First-principles data

DD-PBE0 on HSE06 geometries run on monoclinic hafnium oxide, complex formed by a native O interstitial and a substitutional Ti impurity at the Hf site (Oᵢ–Ti_Hf), charge -1, spin 1/2, about C1 symmetry, nucleus: O with 2 O at 2.03 to 2.30 Å and 3 Hf at 2.12 to 2.32 Å, part of the defect and with the most spin (remark: this charge is never the stable one) finished: ¹⁷O Fermi contact term = -54.9 MHz, axial component of the ¹⁷O hyperfine tensor, (A∥ − A_iso)/2 = -94.9 MHz, ¹⁷O NQCC = -8.50 MHz, atomic spin population (Voronoi partitioning) = 0.583 electrons
r²SCAN on HSE06 geometries run on monoclinic zirconia [P2₁/c], complex formed by a substitutional Hf impurity at the Zr site and a substitutional Ga impurity at the Zr site (HfZr–GaZr), charge 0, spin 1/2, about C1 symmetry, nucleus: O with 1 Ga at 1.91 Å and 2 Zr at 2.03 to 2.15 Å, 2.74 Å from the atom with the most spin (remark: a lower, rearranged state exists; in a test radical the isotropic part was over 25% off the all-electron value) finished: ¹⁷O Fermi contact term = -5.33 MHz, axial component of the ¹⁷O hyperfine tensor, (A∥ − A_iso)/2 = -5.50 MHz